With r²SCAN, we obtain for monoclinic Ag2CaSSe3Si [Cm, No. 8] a lowest ω_opt(Γ) (< 0 if imaginary) of 15.64 cm-1.